Simulation summary

Calculations on SrPd₂Ga₂ [I4/mmm] (compare: mixture) with RPBE against the same mixture yield a RPBE formation energy with respect to the mixture of competing phases of 17 meV/atom.

Calculations on Li₂CaF₄ [I4/mmm] (compare: mixture) with RPBE against the same mixture yield a RPBE formation energy with respect to the mixture of competing phases of 21 meV/atom.

With RPBE against the same mixture, we obtain for Heusler LaAg₂In (compare: mixture) a RPBE formation energy with respect to the mixture of competing phases of -6 meV/atom.

With RPBE against the same mixture, we obtain for NaMg₂PdPt₂ [P4/mmm] (compare: mixture) a RPBE formation energy with respect to the mixture of competing phases of 67 meV/atom.

Calculations on kotulskite (palladium monotelluride) (compare: mixture) with RPBE against the same mixture yield a RPBE formation energy with respect to the mixture of competing phases of 18 meV/atom.

With RPBE against the same mixture, we obtain for K₂TaSbO₆ [Fm3̄m] (compare: mixture) a RPBE formation energy with respect to the mixture of competing phases of 54 meV/atom.

With RPBE against the same mixture relaxed again, we obtain for CsCuCd2Te3 [Ama2] (compare: mixture) a RPBE formation energy with respect to the mixture of competing phases of 49 meV/atom.

With RPBE against the same mixture, we obtain for YbMg(CO₃)₂ [R3̄] (compare: mixture) a RPBE formation energy with respect to the mixture of competing phases of -23 meV/atom.

With RPBE against the same mixture, we obtain for LiV₂ReO₉ [P4/n] (compare: mixture) a RPBE formation energy with respect to the mixture of competing phases of 35 meV/atom.

With RPBE against the same mixture, we obtain for NdTbO3 [P3m1] (compare: mixture) a RPBE formation energy with respect to the mixture of competing phases of 72 meV/atom.

Calculations on LuY₂BeB₅ [Amm2] (compare: mixture) with RPBE against the same mixture yield a RPBE formation energy with respect to the mixture of competing phases of 59 meV/atom.

Calculations on SrNiSb [P6̄m2] (compare: mixture) with RPBE against the same mixture yield a RPBE formation energy with respect to the mixture of competing phases of 12 meV/atom.

Calculations on FeTiTe [F4̄3m] (compare: mixture) with RPBE against the same mixture yield a RPBE formation energy with respect to the mixture of competing phases of 37 meV/atom.

Calculations on Rh₄As [Cmmm] (compare: mixture) with RPBE against the same mixture yield a RPBE formation energy with respect to the mixture of competing phases of 175 meV/atom.

With RPBE against the same mixture, we obtain for LiIn3Bi [P4mm] (compare: mixture) a RPBE formation energy with respect to the mixture of competing phases of -1 meV/atom.

Calculations on BaAgH [Cmcm] (compare: mixture) with RPBE against the same mixture yield a RPBE formation energy with respect to the mixture of competing phases of 61 meV/atom.